## K3NbO8 (I-42m)
DD-r²SCANH with spin-orbit coupling results
calculated band gap: 6.95 eV

## Li2HgO2 (I4/mmm)
HSE06 results
calculated band gap: 4.01 eV

## O3PbPo (P41)
HSE06 results
calculated band gap: 3.03 eV

## Sc2GaO3(BO3) (P21/m)
PBEsol results
calculated band gap: 4.08 eV